{"formula": "Sc3AlN4", "sg": "C2/m", "case": "(010) surface, 4.6 Å film", "xc": "PBEsol", "mean distance to the closest neighbouring atom [Å]": 2.011, "height difference between the highest and lowest nuclei in the film [Å]": 3.072, "shortest interatomic contact [Å]": 1.853}
{"formula": "rhombohedral Si3C(11-20) surface", "sg": "R3m, #160", "case": "9.9 Å slab", "xc": "PBEsol", "mean distance to the closest neighbouring atom [Å]": 1.999, "height difference between the highest and lowest nuclei in the film [Å]": 9.908, "shortest interatomic contact [Å]": 1.829}